DFT results

At the rev-vdW-DF2 level, Ru_{i}[0] in tetragonal LaTa2Ru3 (P4/mmm, No. 123) (vs. pure elements, 24 atoms/cell) (remark: doubtful: it includes the strain energy of another functional's geometry) shows a formation enthalpy of 4.33 eV. According to MACE-MPA-0 (machine-learned potential), triclinic Cu4Hg2SiGeS4Se4 (P1, No. 1) has a K0 of 60 GPa. At the r2SCAN meta-GGA level, Ta_{Ag} in tetragonal Ti2Ag (I4/mmm, No. 139) (substitution level 1/9) shows an energy of substitution of 1.12 eV. According to r2SCAN meta-GGA, a neutral Bi-on-Pd antisite (site 5 of 5) in Pd14AuBi (P4/mmm) (32-atom cell, from the pure elements) has a formation enthalpy of -0.66 eV. According to r2SCAN+rVV10, C_{N} (next to 4 In) in rhombohedral In4GaAlN6 (R3, No. 146) (substitution level 1/12) has an energy of substitution of 3.66 eV. According to DSH, Te_{Ga}[0] (site 4 of 4) in trigonal Ga4TeS3 (P3m1, No. 156) (32 atoms/cell) has a total spin magnetic moment of the cell of 1 μB and a maximum local spin moment of 0.232 μB. According to vdW-DF3-opt2, a film with its surfaces parallel to the (100) planes of YPdAs (around 14 Å in thickness, indices relative to the ordered structure's axes) has an electron work function of 2.92 eV. According to r2SCAN+SOC, a (110)-oriented cubic TiW3 surface (Fm-3m, No. 225) (11.1 Å thick layer) has an electron work function of 4.79 eV.